pyrite palladium pernitride [Pa-3] by mBEEF (remark: doubtful: it includes the strain energy of another functional's geometry) → formation energy from the elements 0.5 eV per atom
Ti3Rh2In3 [P-62m], niobium on the titanium site (Nb_Ti), 1 of 9 replaced by HSE06 → substitution energy 0.9 eV
Fe2TlS2 [I4/mmm], neutral hydrogen interstitial (H_i), 25-site supercell by PBEsol → D(E) averaged from about 0.4 eV below to about 0.4 eV above EF 0.500 states/eV per atom
Rb4SeTe [R-3m], neutral rubidium monovacancy (V_Rb) (4-fold site), 24-site supercell by PBEsol+D3(BJ) → calculated widest band gap in the vicinity of the Fermi level 1.877 eV, calculated energy gap between occupied and unoccupied states 0.000 eV
Ca2Ir3PdGe4 [P-4m2], neutral palladium-on-calcium antisite (Pd_Ca), 30-site supercell by HSE12s → D(E) averaged from about 0.4 eV below to about 0.4 eV above EF 0.350 states/eV per atom
V6AlSn [Pm-3] by r2SCAN → cell volume per atom 14 Å^3/atom
Ba5Co5O14 [P-3m1], hafnium on the barium site (Hf_Ba) (6-fold site), 1 of 5 replaced by r2SCAN (remark: doubtful) → substitution energy -2.4 eV
In2S3 [Cm], sheet, 2 layers by mTASK (remark: doubtful) → conduction-band effective mass 0.40 m_0
Ti4Fe (100) [I4/m], thickness t = 10.6 Å by HISS (remark: doubtful: it includes the strain energy of another functional's geometry) → surface formation energy 2.9 J m⁻²
Ti2GaC MAX phase by LDA → D(E) averaged from about 0.4 eV below to about 0.4 eV above EF 0.396 states/eV per atom
ThPt2B2C (100) [I4/mmm], thickness t = 3.8 Å by HSE06 → work function φ 4.4 eV
SrAgBi (11-20) [P6_3mc], thickness t = 9.8 Å by r2SCAN → electron affinity χ 3.4 eV
Pd2Au2Al [I4/mmm] by PBEsol → bulk modulus 177 GPa
thortveitite-type scandium pyrogermanate, cerium on the scandium site (Ce_Sc), 1 of 6 replaced by HSE06 → calculated widest band gap in the vicinity of the Fermi level 3.121 eV, calculated energy gap between occupied and unoccupied states 2.918 eV, total spin moment ms of the cell 1 μB, largest atomic spin magnetic moment 0.974 μB
Rb3O4F (100) [I4/mmm], thickness t = 6.1 Å by HSE06 (remark: doubtful: it includes the strain energy of another functional's geometry) → surface formation energy 0.2 J m⁻²
Pd2Ag7 (10-10) [P-31m], thickness t = 12.8 Å by r2SCAN+SOC → work function φ 4.4 eV
lithium iron phosphate (LiFePO4) [Cmcm], chromium on the iron site (Cr_Fe), 1 of 4 replaced by r2SCAN → calculated widest band gap in the vicinity of the Fermi level 0.402 eV, calculated energy gap between occupied and unoccupied states 0.277 eV
BaScIrO6 [P312], neutral Ir interstitial, 27-atom cell, from the pure elements by HSE06 (remark: doubtful: it includes the strain energy of another functional's geometry) → defect formation enthalpy ΔHf -3.7 eV
MnCu3Al4 [P4/mmm], (110) surface, 10.3 Å film by HSE06 (remark: doubtful: it includes the strain energy of another functional's geometry) → surface formation energy 1.0 J m⁻²
pentavanadium octasulfide (V5S8) [C2/m], gallium on the sulfur site (Ga_S) (site 2 of 3), doped with 3.12% gallium by PBEsol+DMFT → highest long-lived on-site d-electron moment in the paramagnetic (PM) phase 1.962 μB, largest instantaneous d-electron local moment 2.412 μB
BaV3O8 [P2_1/m], sulfur on the oxygen site (S_O) (site 3 of 6), 1 of 32 replaced by r2SCAN → substitution energy 3.9 eV
CoAl6Si2 [P31m], germanium on the silicon site (Ge_Si), 1 of 12 replaced by BLYP → D(E) averaged from about 0.4 eV below to about 0.4 eV above EF 0.256 states/eV per atom
Ba4SrIn6 [P-6m2], Ga substituting for In (10-fold site), 1 in 18 by r2SCAN+SOC (remark: doubtful: it includes the strain energy of another functional's geometry) → substitution energy 0.2 eV
La2AuGe (110) [P4/mmm], thickness t = 5.1 Å by r2SCAN → work function φ 3.0 eV